DFT results

Formula & Space group & System & Theory & Remark & Result & experiment \\
\hline
InAs & Pa-3 & - & PBEsol+D3(BJ) & - & Hill shear modulus 26.31 GPa; Hill-averaged Young's modulus 69.01 GPa; elastic modulus C11 96.02 GPa; elastic modulus C12 43.49 GPa; elastic modulus C44 26.34 GPa; VRH Poisson's ratio 0.311 & InAs (F-43m): shear modulus 28 GPa, Young's modulus 76 GPa (polycrystal), Poisson's ratio 0.3 \\
zinc blende AlSb & - & - & PW91 & doubtful & CBM effective mass 0.31 m₀ & electron mass 0.3 m_e (mean value) \\
Ruddlesden-Popper Ba₂ZrO₄ & I4/mmm, no. 139 & - & CHGNet 0.3.0 (machine-learned potential) & - & elastic modulus C44 34.70 GPa; VRH Poisson's ratio 0.307; longitudinal sound velocity vl (polycrystalline) 5.234 km/s; speed of sound (shear waves, polycrystal) 2.760 km/s; Debye temperature from elastic constants 353.4 K & - \\
SnGe3Si8 & P3m1 & +2.4% biaxial strain in the (0001) plane & PBEsol & - & cell parameter a 4.024 Å; c lattice constant 19.38 Å; density 3.430 g/cm³; mean nearest-neighbour (NN) spacing 2.416 Å; d_min(Si–first shell) 2.361 Å; d_max from Si to its first coordination shell 2.599 Å & - \\
ordered Hf₀.₁₂₅Ti₀.₈₇₅Si & Pm, no. 6 & under uniaxial strain of +1% in the [010] direction & r2SCAN & - & d_max from Hf to its first coordination shell 2.812 Å; average lateral strain -0.282 % & - \\
IrRh & P4/mmm, no. 123 & - & r2SCAN & without LO-TO splitting & highest phonon wavenumber at q = 0 (without LO–TO splitting) 213 cm-1 & - \\
CuMoN₂ & P6₃/mmc, no. 194 & - & PBE & - & density of states N(E) averaged over approximately EF ± 0.2 eV 0.673 states/eV per atom; spin polarization near the Fermi level -43.90 %; maximum local spin moment 0.321 μ_B & - \\
NbW₃C₂N₂ & Pmm2, no. 25 & - & PET-OMat-S (machine-learned potential) & - & lowest Γ-point phonon frequency excluding acoustic modes (imaginary reported as negative) 153.1 cm-1 & - \\
Rb₂MgFeF₆ & R3̄m, no. 166 & - & PBE+U & - & average volume per atom 15.6 Å³ per atom & - \\
Ge3STe2 & I4/mmm & - & PET-OMAD-S (machine-learned potential) & - & lowest Γ-point phonon frequency excluding acoustic modes (imaginary reported as negative) -140.0 cm-1 & - \\
Ti₃NbCo₈ & R3m, no. 160 & - & PBE & - & density of states N(E) averaged over approximately EF ± 0.4 eV 1.411 states/eV per atom & - \\
Ta₂O₅ & Pmm2, no. 25 & -2% equibiaxial strain in (001) & PBE & - & CBM effective mass 0.59 m₀ & - \\
rock salt NbN & - & - & PBEsol & - & cell parameter a 4.371 Å; density 8.504 g/cm³; mean nearest-neighbour (NN) spacing 2.185 Å & a = 4.38 Å (B1 (rock-salt)), density 8.47 g/cm³ (δ, cubic, B1 (rock-salt), calculated from X-ray lattice constants) \\
Bi2FeAlO6 & R3 & +1% uniaxial strain along [0001] & PBE & doubtful & CBM effective mass 5.68 m₀ & - \\
ordered Mg₀.₅Hg₀.₅S & P4̄m2, no. 115 & - & PET-OMat-S (machine-learned potential) & - & elastic modulus C44 25.72 GPa; VRH Poisson's ratio 0.349; longitudinal sound velocity vl (polycrystalline) 3.963 km/s; speed of sound (shear waves, polycrystal) 1.908 km/s; Debye temperature from elastic constants 218.7 K & - \\
GaInN2 & Cm & - & PBEsol & doubtful: the gap is so narrow that the bands may be inverted & CBM effective mass 0.04 m₀ & - \\
ordered In₀.₅Al₀.₅As & P3m1, no. 156 & under uniaxial strain of +2.4% in the [0001] direction & PET-OMAD-S (machine-learned potential) & - & E(ε) − E(0) 4.613 meV/atom; uniaxial stress σ (positive in tension) 2.439 GPa & - \\
SnSi₂C₃ & P3m1, no. 156 & -1% equibiaxial strain in (0001) & RPBE+D3 & - & E(ε) − E(0) 3.458 meV/atom; average in-plane stress (tensile positive) -4.221 GPa & - \\
IrHf2NbO8 & Cmm2 & - & PBE & doubtful & CBM effective mass 0.65 m₀ & - \\
Pb₂ZnSTe₂ & P3m1, no. 156 & - & PBE & - & enthalpy of formation -0.31 eV atom⁻¹ & - \\
Be₃ZnO₃Se & Pm, no. 6 & under uniaxial strain of +0.75% in the [100] direction & HSE06@PBE & - & calculated band gap 1.25 eV & - \\
Ta2NbN3 & P3 & -0.8% uniaxial strain along [11-20] & r2SCAN & doubtful: the average over energy may be far from the value at the Fermi level itself, and can even change the other way & density of states N(E) averaged over approximately EF ± 0.4 eV 0.109 states/eV per atom & - \\
AlGaP2 & P-4m2 & - & PBE & - & enthalpy of formation -0.52 eV atom⁻¹ & - \\
TaGeSi & Cm, no. 8 & at the lattice parameters of WGeSi & LDA & - & calculated band gap 0.00 eV & unstrained TaGeSi (phase not stated): band gap 0 eV (metallic, no gap) \\
TaN & P-62m & - & r2SCAN+rVV10 & - & density of states N(E) averaged over approximately EF ± 0.2 eV 0.085 states/eV per atom & - \\
TaNb₂WCo₈ & R3m, no. 160 & NM calculation & PBE & - & density of states N(E) averaged over approximately EF ± 0.4 eV 1.581 states/eV per atom; ΔE vs. the FM-initialized calculation 1.60 meV per Co atom & - \\
La2AlLuO6 & Pm & +1.6% biaxial strain in the (001) plane & PBE & - & d_max from La to its first coordination shell 2.561 Å; strain along the (001) plane normal -4.215 % & - \\
cubic perovskite SrWO₃ & - & - & MS2 & doubtful: it includes the strain energy of another functional's geometry & enthalpy of formation -2.36 eV atom⁻¹ & - \\
WO3 & Pm-3m & - & GW (G0W0 from PBE) & - & calculated direct gap Eg,dir 2.057 eV & WO3 (P21/c): smallest direct gap 3.5 eV (direct optical gap, photoelectrochemical) \\
InGaNSb & R3m & +2.4% biaxial strain in the (0001) plane & PBEsol & - & average volume per atom 22.1 Å³ per atom & - \\
ordered Rb₀.₅Li₀.₅TaO₃ & Fm3̄m, no. 225 & under 2.5 GPa pressure & PBEsol & - & lowest Γ-point phonon frequency excluding acoustic modes (imaginary reported as negative) -203.2 cm-1 & - \\
TiPtPd₂Si₄ & Pm, no. 6 & under uniaxial strain of -3% in the [010] direction & PBEsol & - & density of states N(E) averaged over approximately EF ± 0.2 eV 0.593 states/eV per atom; E(ε) − E(0) 2.897 meV/atom; uniaxial stress σ (positive in tension) -1.466 GPa & - \\